DFT results

At the GGA-PBEsol level, Sn8CuAu (space group C222) (+2% uniaxial strain along [100], other dimensions held) (remark: doubtful) shows a DOS within ~0.2 eV of E_F of 0.475 states/eV per atom.

At the GGA-PBEsol level, GaSbP2 (space group P-4m2) (on the lattice of GaAlP2) shows a DOS within ~0.2 eV of E_F of 0.583 states/eV per atom.

At the GGA-PBE level, Cu4PtPdCo2 (space group P4mm) shows a DOS within ~0.2 eV of E_F of 0.729 states/eV per atom, a spin polarization around the Fermi energy of -51.46 % and a largest single-site spin moment (m_max) of 1.826 μ_B.

At the GGA-PBEsol level, ordered Si2.5Ge0.5C2 (space group R3m) (at 8 GPa) shows a DOS within ~0.2 eV of E_F of 0.124 states/eV per atom.

At the GGA-PBE level, Co6FeMn (space group P4/mmm) (remark: doubtful) shows a DOS within ~0.2 eV of E_F of 1.426 states/eV per atom, a spin polarization around the Fermi energy of -21.55 % and a largest single-site spin moment (m_max) of 2.541 μ_B.

According to GGA-PBEsol, ordered Ta0.5Nb0.5N (space group P-6m2) (+1.8% shear strain between [1-100] and [0001]) has a DOS within ~0.2 eV of E_F of 0.191 states/eV per atom, an average electron speed at the Fermi level of 4.573 10⁵ m/s, a strain energy per atom of 2.315 meV atom⁻¹ and a shear component of the stress tensor of 3.971 GPa.

According to LAK, ZnAuNaO2 (space group I4mm) (at 7.5 GPa) has a DOS within ~0.2 eV of E_F of 0.131 states/eV per atom.

According to GGA-PBE, a 2D form of W2NbS6 (-2% biaxial strain in its plane) has a DOS within ~0.2 eV of E_F of 0.453 states/eV per atom.

According to LDA, AlCe3 (space group Pm-3m) has a DOS within ~0.2 eV of E_F of 3.135 states/eV per atom and an average electron speed at the Fermi level of 1.404 10⁵ m/s.

At the r²SCAN level, Cd3SnSe3Te (space group Pm) (on the lattice of SnGe3Se3Te) shows a DOS within ~0.2 eV of E_F of 0.091 states/eV per atom.

According to LDA, NiRuGe4 (space group R-3m) has a DOS within ~0.2 eV of E_F of 0.497 states/eV per atom.

At the r²SCAN+D3(BJ) level, CuCdS2 (space group P-4m2) (at 4 GPa) shows a DOS within ~0.2 eV of E_F of 0.728 states/eV per atom and an average electron speed at the Fermi level of 3.167 10⁵ m/s.

According to GGA-PBE, WHfCSi (space group R3m) (on the lattice of WTiCSi) has a DOS within ~0.2 eV of E_F of 0.550 states/eV per atom and an average electron speed at the Fermi level of 4.193 10⁵ m/s.

At the GGA-PBE level, NbTaCSi (space group Pmm2) (on the lattice of NbWCSi) shows a DOS within ~0.2 eV of E_F of 0.471 states/eV per atom and an average electron speed at the Fermi level of 2.892 10⁵ m/s.

According to revTPSS, ThCr2Si2-type Pd2LaAs2 has a DOS within ~0.2 eV of E_F of 0.333 states/eV per atom.

According to vdW-DF, TaCrSe4 (space group Cmmm) has a DOS within ~0.2 eV of E_F of 0.415 states/eV per atom, a spin polarization around the Fermi energy of 56.99 % and a largest single-site spin moment (m_max) of 2.917 μ_B.